DFT results

DFT-HSE06 predicts that a Cᵢ center in ordered Hf₀.₅Zr₀.₅O₂ (P2₁, monoclinic) (ordered alloy, chemical potentials referenced to the elemental phases) (remark: a lower state may be missing; not checked against measurements) has an energy of formation for net charge -1 with the electron chemical potential at the VBM of 9.71 eV and an energy of formation for net charge -2 with the electron chemical potential at the VBM of 13.54 eV. DFT-r2SCAN predicts that an In atom (bonded to 5 O; 3.82 Å from the defect) at an O vacancy (charge +2; the missing O was bonded to 3 Ga; nearest metals Ga at 1.7 Å, Ga at 2.1 Å, Ga at 2.2 Å, Ga at 2.4 Å and Ga at 3.2 Å) in amorphous ternary oxide containing indium and gallium in a mole ratio of 1 to 5 (remark: not checked against measurements; a learned potential made the glass; without the cell's charged background, about 0.2 eV higher per unit of positive charge; with the core hole its sign may differ) has a ΔEB(In 1s, initial state) with respect to the pristine-film In average of 0.42 eV and an initial-state ΔBE(In 1s) vs. the same atom without the defect of 0.10 eV. ωB97M-V//ωB97X-D3(BJ) predicts that the loss of F⁻ from LuF₃ on gas-phase electron attachment to leave neutral LuF₂ (remark: not checked against measurements) has a thermodynamic threshold energy at 0 K of 3.15 eV. DFT-HSE06 gives a Si vacancy near the interface of Si4O5N2 on Si(001) (0.6 Å into the Si from interface 2, at a site bonded to 2 O + 2 Si) (remark: one site in one model) a total spin magnetic moment (q = 0) of 0.00 μB and a d_min(O-Si) across the vacancy, q = 0 of 1.70 Å. PBEsol (partly with r²SCAN force constants) + T-matrix and Boltzmann transport gives Mg on Si's site in diamond cubic Si (Fd-3m) (charge -2, no free-carrier scattering) (remark: the same calculation in r2SCAN missed its lab check on dopants that give free carriers) a lattice thermal conductivity at 300 K for a defect concentration of 1 × 10¹⁷ cm⁻³ of 131 W/(m·K), a κph (T = 300 K, n_def = 1 × 10¹⁸ cm⁻³) of 128 W/(m·K), a phonon thermal conductivity at 300 K and a defect density of 1 × 10¹⁹ cm⁻³ of 112 W/(m·K), a κ_latt(300 K) at a defect concentration of 1×10²⁰ cm⁻³ of 70.0 W/(m·K) and a phonon thermal conductivity at 300 K and a defect density of 1 × 10²¹ cm⁻³ of 28.3 W/(m·K). r²SCAN+rVV10 predicts that tetragonal (P42/nmc) Hf0.5Zr0.5O2 with Y on 12.5% of the cation sites and compensating vacancies on 3.12% of the O sites (stress-free, one quasi-random Hf14Zr14Y4O62 cell) (remark: this method missed its lab check) has an energy difference from the polar Pca2_1 phase, E − E(Pca2_1) of -16.7 meV per formula unit. DFT-r2SCAN gives substitutional Co on the Zn site at the (101̄0) IDB* in zinc monoxide (ZnO) (P6₃mc, hexagonal) (defect charge of 0) a magnetic moment of the cobalt atom on the lattice site closest to the fault of 2.61 μB and a m_Co away from the fault (bulk-like site) of 2.61 μB. ωB97M-V//r²SCAN+rVV10 gives an inhibitor layer of hexanethiol (bound by HexSH + OH* → C6H13S* + H2O) on amorphous SiO₂ surface with an OH density of 4.1 nm⁻² (surface cell area 1.45 nm²) (remark: r2SCAN+rVV10 missed its lab check on layers' densities and losses; one patch of a glass that a learned potential made; the slab has a lower form; this layer may not form) a coverage-dependent reaction energy per added molecule (0 to 0.7 molecules per nm²) of -0.08 eV, a coverage-dependent reaction energy per added molecule (0.7 to 1.4 molecules per nm²) of 0.25 eV, a coverage-dependent reaction energy per added molecule (1.4 to 2.1 molecules per nm²) of 0.09 eV and a coverage-dependent reaction energy per added molecule (2.1 to 2.8 molecules per nm²) of 0.29 eV. DFT-r2SCAN predicts that the I2 stacking fault on (0001) in Ru (P63/mmc) (in a short supercell) (remark: rough) has an expansion normal to the fault plane of 0.07 Å. LAK ΔSCF on r²SCAN geometries predicts that an O atom (neighbours Ga at 1.83 Å (which has 4 O), Zn at 1.88 Å (3 O), Zn at 1.90 Å (3 O); 3.32 Å from the defect) at an O vacancy holding one H (charge +1; as H on metal; the missing O was bonded to 1 In and 2 Zn; nearest metals Zn at 1.8 Å, In at 2.2 Å, Zn at 2.9 Å, Ga at 3.1 Å and Ga at 3.2 Å) in InGaZnO₄ (amorphous, low density, 5.24 g/cm³) (remark: not checked against measurements; a learned potential made the glass; without the cell's charged background, about 0.2 eV higher per unit of positive charge) has an O 1s core-level shift (CLS) from the mean O binding energy in the pristine film of 0.91 eV. LAK on r²SCAN geometries gives an O atom (bonded to 2 In and 1 Ga at 1.86 to 2.16 Å) in amorphous oxide with a metal composition of In:Ga:Zn = 1:2:1 (quenched, defect-free, sample ID 2) (remark: such values missed their lab check; a learned potential made the glass) a C_Q (e²qQ/h) of ¹⁷O of 4.69 MHz. r²SCAN+rVV10 gives a polar o-phase (Pca21) HfO₂ (100) film with 6 layers of metal ions and vacuum on both sides (polar axis along c, 4 H₂O adsorbed on each surface per 25 Å² cell) (remark: not checked against measurements) an expansion (+) or contraction (−) of the 1–2 cation layer spacing relative to bulk (numbering starts at the outermost layer, both faces averaged) of 0.1 %, an expansion (+) or contraction (−) of the 2–3 cation layer spacing relative to bulk (numbering starts at the outermost layer, both faces averaged) of 0.0 % and an expansion (+) or contraction (−) of the 3–4 cation layer spacing relative to bulk (numbering starts at the outermost layer, both faces averaged) of 0.0 %. r²SCAN-D4/SMD//B3LYP-D4 gives the NH₂O⁻-induced splitting of the Si–N bond of the water-solvated silicon nitride cluster SiF₃-NHSiH₃ (plus 3 explicit H2O, etchant conc. 1 M, proceeding associatively) (remark: this method missed its lab check; no saddle was found, so a constrained structure stands in for it) a free-energy change at 25 °C on going from the separated reactants to the sixth transition state (cleavage of the Si-N bond) of -66.4 kJ mol⁻¹. r²SCAN-D4//ωB97X-D3(BJ) gives the gas-phase dissociative ionization e⁻ + GeMe2(OH)2 → GeMe(OH)2⁺ + CH3 + 2 e⁻ (remark: not checked against measurements) a thermodynamic threshold energy at 0 K of 10.15 eV. ωB97M-V//ωB97X-D3(BJ) predicts that gaseous Sb(SH) (name: (sulfanyl)antimony) has a Sb 5p weight in the excess-electron MO of the relaxed anion of 96 % and a root-mean-square radius of the excess electron's orbital at the optimized anion geometry of 1.9 Å. DFT-r2SCAN gives a Ga atom (bonded to 4 O; 3.34 Å from the defect) at interstitial H (charge -1; as H on metal; nearest metals In at 1.8 Å, In at 2.0 Å, Ga at 3.3 Å, Ga at 3.4 Å and Ga at 3.5 Å) in amorphous ternary oxide containing indium and gallium in a mole ratio of 3 to 1 (remark: not checked against measurements; a learned potential made the glass; usually not the lowest form at this charge; includes a lasting rearrangement of the glass; without the cell's charged background, about 0.2 eV higher per unit of positive charge; with the core hole its sign may differ) a ΔEB(Ga 1s, initial state) with respect to the pristine-film Ga average of 0.01 eV and an initial-state ΔBE(Ga 1s) vs. the same atom without the defect of 0.01 eV. RPBE on r²SCAN geometries predicts that interstitial Cu in MoP (P-6m2) (remark: not checked against measurements) has a solution energy of Cu relative to bulk Cu of 3.32 eV. DFT-r2SCAN gives an O atom (bonded to 4 In; 3.26 Å from the defect) at interstitial H (charge +1; as a hydroxyl; nearest metals In at 2.6 Å, In at 2.6 Å, In at 3.0 Å, Ga at 3.2 Å and In at 3.8 Å) in amorphous oxide with a metal composition of In:Ga:Zn = 3:1:1 (remark: not checked against measurements; a learned potential made the glass; without the cell's charged background, about 0.2 eV higher per unit of positive charge; with the core hole its sign may differ) a ΔEB(O 1s, initial state) with respect to the pristine-film O average of 0.07 eV and an initial-state ΔBE(O 1s) vs. the same atom without the defect of 0.28 eV. DFT-r2SCAN predicts that a Zn atom (bonded to 4 O at 1.95 to 2.06 Å) in amorphous ternary oxide containing indium and zinc in a mole ratio of 1 to 3 (quenched, defect-free, sample ID 2) (remark: such values missed their lab check; a learned potential made the glass) has a ⁶⁷Zn NMR quadrupolar coupling parameter C_Q of 22.6 MHz and an asymmetry parameter of the nuclear quadrupole interaction of 0.74. RPBE//rev-vdW-DF2 predicts that the surface reaction HCOOH_ads → COOH_ads + H_ads on Mo(110) with 7.1 × 10¹⁴ cm⁻² of preadsorbed F (supercell area of 1.12 nm²) (remark: not checked against measurements; the layer rearranges into a higher form than its reference, and a lower one may exist) has a reaction energy E_rxn, non-interacting separate adsorbates of -0.43 eV. HSE06+rVV10 on r²SCAN+rVV10 geometries gives lone Ti atom on a substrate-free pristine 1T-PtS₂ single layer (remark: the same calculation in r2SCAN+rVV10 missed its lab check) an adsorption energy at the most stable site, relative to the isolated atom (positive = bound) of 5.65 eV. DFT-PBEsol gives polar orthorhombic (space group No. 29) Hf₀.₅Zr₀.₅O₂ co-substituted with Al (6.25% of cation sites) and Gd (6.25% of cation sites) plus compensating O-site vacancies (3.12% of O sites) (relaxed lattice parameters and positions (zero stress), one Hf₁₄Zr₁₄Al₂Gd₂O₆₂ SQS, no configurational averaging) (remark: linear only in small fields) a one third of the trace of the static dielectric tensor at fixed strain of 27.8, a static dielectric tensor component ε11 at fixed strain, with 1 along the long axis a of 21.5, a low-frequency dielectric constant along [010], clamped cell of 27.9 and a polar-axis (c) static dielectric constant, strain-clamped of 34.0. transition-state theory on optB88-vdW//r²SCAN+rVV10 gives the reaction HfCp(NMe2)3 → C11H22HfN3* + H* (by C-H scission; HfCp(NMe2)3 = (cyclopentadienyl)tris(dimethylamido)hafnium) at a full inhibitor layer of 1-hexyne (bound by BuCCH → C6H9* + ½ H2; 6.1 per nm²) on bare Cu(111) (1.48 nm² cell, gas at 10 Pa) (remark: not checked against measurements; a surface atom is drawn up, over an unknown barrier; from a constrained structure, not a true saddle; with estimated vibrations) an Arrhenius activation energy of the reaction from the adsorbed state at 250 °C of 4.55 eV, a common logarithm of the forward reaction rate coefficient (per second, from the adsorbed state) at 250 °C of -31.1 and a log10 of the reaction probability at 250 °C of -45.0. DFT-r2SCAN predicts that ZrB2 (P6/mmm) (AlB2-type structure, in shear on (0001) along [2-1-10], other stresses relaxed) (remark: not checked against measurements; in r2SCAN an instability sets in before the peak) has an engineering shear strain at peak shear stress of 28 %.